First-principles data

ωB97X-D3(BJ) run on AlH(CH₃)₂ + HCl → AlH(CH₃)Cl + CH₄ protolysis transition state in the gas phase, singlet path finished: r_Al–C (breaking bond) = 2.04 Å, Mayer bond order for the Al-C bond being cleaved = 0.83, r_H–Cl (breaking bond) = 1.41 Å, Mayer bond order for the H-Cl bond being cleaved = 0.67, incipient Al–Cl bond distance = 2.49 Å, Mayer bond order of the incipient Al···Cl bond = 0.43
ωB97X-D3(BJ) run on reactant complex of the gas-phase ligand exchange Ni(CH2CHCH2)Cp + AlH(CH3)2 → NiHCp + Al(CH2CHCH2)(CH3)2, singlet finished: Al-C bond distance (bond that forms during the reaction) = 3.64 Å, aluminum-carbon bond order from Mayer analysis for the bond that the reaction forms = 0.00
ωB97X-D3(BJ) run on gas-phase reaction AlH(CH₃)₂ + HI → AlH(CH₃)I + CH₄ finished: d(Al-C) for the reacting bond of reactant 1 = 1.95 Å, BO_Mayer(Al–C) of the reacting bond in reactant 1 = 1.06, Hirshfeld charge of Al in the first reactant = 0.55 e, length of the hydrogen–iodine bond that reacts in the second reactant = 1.61 Å, Mayer bond order in reactant 2 of the H–I bond involved in the reaction = 0.99
ωB97X-D3(BJ) run on the reactant complex of the gas-phase ligand exchange AlH(CH3)2 + AlI3 → AlH(CH3)I + Al(CH3)I2, singlet finished: scissile Al–C bond distance = 1.94 Å, Al-C Mayer bond order (bond broken by the reaction) = 1.16, scissile Al–I bond distance = 2.58 Å, Al-I Mayer bond order (bond broken by the reaction) = 0.77, Al-I bond distance (bond that forms during the reaction) = 2.67 Å, aluminum-iodine bond order from Mayer analysis for the bond that the reaction forms = 0.57